Simulation summary

Task: estimate the transition-state theory on HSE06-D3(BJ)//r²SCAN+rVV10 with a ωB97M-V cluster correction result for the etch step (*Si)2(*SiCl)SiCl + MeOH(g) → (*Si)2(*SiCl)Si(OCH3) + HCl(g) (MeOH replacing Cl) on Si(100)-2×1 with the dangling bond of every dimer atom saturated by one Cl (simulation cell of 1.18 nm²) (remark: r2SCAN+rVV10 missed its lab check on barriers).
Answer: log10 of the reaction rate per free site in s⁻¹ from the gas phase at 1 Torr and 25 °C -6.8, log10 of the reaction rate per free site in s⁻¹ from the gas phase at 1 Torr and 250 °C -3.5, log10 of the reaction rate per free site in s⁻¹ from the gas phase at 1 Torr and 600 °C -1.6, log10 k (k in s⁻¹, reaction from the adsorbed state, 25 °C) 0.6 and log10 k (k in s⁻¹, reaction from the adsorbed state, 250 °C) 4.7